Within r2SCAN+rVV10 with HSE06 band edges, Au vacancy in K2Au2SnS4 in P-1 (site 2i at 0.47 0.28 0.18) is found to have a (1-/1+) level relative to the valence band maximum of 0.84 eV and a (1-/1+) level's depth below the conduction band minimum of 1.82 eV.
A Te-on-As substitution ($\mathrm{Te_{As}}$) in SrBa$_2$As$_4$ in Fdd2 (site 16b at 0.09 0.33 1.0) was studied in DD-RSH-CAM, where its (0/1+) level relative to the valence band maximum equals 0.65 eV, its (0/1+) level's depth below the conduction band minimum equals 0.61 eV, its (1-/0) level relative to the valence band maximum equals 0.91 eV and its (1-/0) level's depth below the conduction band minimum equals 0.35 eV.
Antisite In on the Zn sublattice ($\mathrm{In_{Zn}}$) in SnIn$_2$ZnP$_4$ in I$\bar{4}$2m was studied in r2SCAN with HSE06 band edges, where its (0/1+) level relative to the valence band maximum equals 1.45 eV and its (0/1+) level's depth below the conduction band minimum equals 0.01 eV.
Within HSE06, In on Hf's site next to Sr on Hf's site in monoclinic HfO2 in P21/c (remark: the host may rearrange around In_Hf–Sr_Hf(-1)) is found to have a (3-/1-) level relative to the valence band maximum of 1.69 eV and a (3-/1-) level's depth below the conduction band minimum of 4.00 eV.